DFT results

When Cr2S3 (phase not stated) is measured, the Néel temperature is 120 K. When Cr2S3 (C2/m) (transition: Néel) is calculated with PBE force theorem, Monte Carlo, the force-theorem Neel temperature is 183 K.